When an unsupported 3-cation-layer HfO2 (011) slab cleaved from the centrosymmetric orthorhombic Pbcn phase (orientation given in the axes of a 4.9 × 5.7 × 5.2 Å cell, both faces clean) is calculated with r2SCAN on r2SCAN+rVV10 geometries (remark: not checked against measurements; the film left that phase as it relaxed, and what it became depends on the search), the surface excess energy per unit area relative to the parent crystal, averaged over both sides is 1.614 J/m², the ΔE vs. bulk monoclinic (P21/c) is 1363.5 meV per cation and the absolute value of the vacuum-level discontinuity across the film is 0.00 eV.

We ran r2SCAN+rVV10 + harmonic transition-state theory on rescaled rev-vdW-DF2 geometries and vibrations on outward N diffusion at Rh(111) (3 N* per cell, areal density 5.3 nm⁻², weakest-binding N emerging from its minimum-energy site ≤ 2.15 Å deep to its minimum-energy surface site, other N* staying adsorbed) (remark: not checked against measurements; the slab may have a lower magnetic state) and found that its decimal logarithm of the rate constant k in reciprocal seconds at 200 °C is 6.1, its decimal logarithm of the rate constant k in reciprocal seconds at 300 °C is 7.3 and its decimal logarithm of the rate constant k in reciprocal seconds at 400 °C is 8.2.

We ran r2SCAN+rVV10//rev-vdW-DF2 on the reaction CH3NC(CH3)NCH2* → CH3NC(CH3)NCH* + H* on Al/Co-terminated CoAl(110) (remark: the same calculation in rev-vdW-DF2 missed its lab check; the slab's lower magnetic state isn't used) and found that its reaction barrier measured from the adsorbed reactant is 0.19 eV and its transition-state energy referenced to the vapor-phase reactant is -3.18 eV.

When the reaction O-[C5H13O2Si]* + Hf(OtBu)4 → O-Hf(OtBu)3* + [C5H13O2Si]OtBu (Hf(OtBu)4 = tetrakis(tert-butoxo)hafnium) at a full inhibitor layer of trimethoxy(propyl)silane (bound by Si(nPr)(OMe)3 + H* → SiC5H13O2* + CH4O; 2.8 per nm²), less one molecule per cell, on a-SiO2 (4.1 OH/nm²) (cell footprint 1.45 nm²) is calculated with optB88-vdW//r2SCAN+rVV10 (remark: not checked against measurements; one patch of a glass that a learned potential made; the separated products may be too high; the slab has a lower form), the net reaction energy with reactants and products at infinite separation is -0.59 eV.

When iridium (Fm-3m) (under [110] uniaxial compressive stress) is calculated with DFT (r2SCAN) (remark: past the first instability in r2SCAN), the shortest Ir–Ir bond length at peak stress among bonds present in the unstrained crystal is 2.24 angstrom and the largest separation of initially neighboring iridium atoms at the highest stress reached is 2.81 angstrom.

When a C atom (in C5H8O2; bonded to 2 C and O) of reacted acetylacetone (enol) (inserted into a surface Si-Si bond) on Si(100)-(2×1), with one NH2 and one H on each dimer, and every NH2 on the same side of the row (coverage 0.85 per nm²) is calculated with PBEsol ΔSCF on r2SCAN+rVV10 geometries (remark: not checked against measurements; other products may be lower), the ΔBE(C 1s) vs. C bound to O and 2 C in Hacac(g), with bonds of 1.31, 1.38 and 1.49 Å to heavy atoms is -2.54 eV.

We ran transition-state theory on rev-vdW-DF2//r2SCAN+rVV10 on bis(ethylbenzene)molybdenum adsorbed on a full inhibitor layer of bis(dimethylamino)dimethylsilane (bound by SiMe2(NMe2)2 → SiC4H12N* + C2H6N*; 1.3 per nm²) on clean W(110) (1.48 nm² supercell, gas pressure 10 Pa) (remark: not checked against measurements; a structure isn't fully relaxed; with estimated vibrations) and found that its log10 of the equilibrium site occupancy (fraction of sites) by the intact molecule at 250 °C, neglecting reactions is -8.8.

We ran rev-vdW-DF2 on solid Zr(C5Me5)(BH4)2Cl (P21/c molecular crystal with 4 formula units in the primitive unit cell) (remark: this method missed its lab check on differences between like compounds; this functional's sublimation energies depend on the pseudopotentials) and found that its E_sub (no ZPE or thermal corrections) is 111.3 kJ/mol, its latent heat of sublimation at 298 K, estimated by subtracting 2RT from the static energy is 106.3 kJ/mol, its E_coh (relative to isolated molecules at the in-crystal geometry) is 113.4 kJ/mol and its monomer relaxation energy E(optimized) − E(crystal geometry) is -2.1 kJ/mol.

We ran HSE06 on r2SCAN geometries on an O atom (bonded to 2 In, 1 Ga and 1 Zn; 3.25 Å from the defect) at an O vacancy holding two H (charge 0; as two H on metals; the missing O was bonded to 1 In, 1 Ga and 1 Zn; nearest metals Zn at 2.6 Å, In at 2.6 Å, Ga at 2.7 Å, Zn at 2.9 Å and Zn at 3.2 Å) in low-density non-crystalline InGaZnO4 (mass density 5.53 g/cm³) (remark: such values missed their lab check; a learned potential made the glass) and found that its ¹⁷O quadrupolar coupling constant C_Q is -2.76 MHz.

When an F atom (bonded to C; F-C 1.34 Å; one of 2 alike) of intact adsorbed hexafluorobutadiene on (111)-oriented CoSi2 with a bare surface ending in the atomic planes Si, Co, Si (at a coverage of 0.91/nm²) is calculated with r2SCAN on r2SCAN+rVV10 geometries (remark: at best metastable, as a reacted form is lower), the Bader charge on F in the ground state is -0.65 e, the atoms-in-molecules (AIM) charge on F with the core vacancy present and its charge counted is 0.04 e and the change in adsorbate Bader electron population from the ground state to the core-hole state (overestimates electron transfer) is 0.49.

We ran rev-vdW-DF2//r2SCAN+rVV10 on trimethylgallium adsorbed on a full inhibitor layer of (dimethylamino)trimethylsilane (bound by SiMe3(NMe2) → SiC5H14N* + ½ H2; 2.0 per nm²), less one molecule per cell, on clean Mo(110) (cell footprint 1.54 nm²) (remark: not checked against measurements) and found that its adsorption energy of the intact molecule, negative when bound is -1.66 eV.

When cleavage of chlorine from surface-bound SiCl3F, with SiCl2F and Cl both staying adsorbed, on tetragonal MoSi2(112) terminated by silicon is calculated with RPBE//rev-vdW-DF2 (remark: the reactant is unbound in this method, so this means little), the reaction barrier measured from the adsorbed reactant is 0.77 eV.